Compound & Space group & Case & Functional & Remark & r_min(Zn–N), charge state q = 0 [angstrom] \\
\hline
Al7BN8 & #8 & Zn_i, ordered phase of the alloy & DD-RSH-CAM & the guest may have taken a host atom's site; this charge state isn't settled & 1.96 \\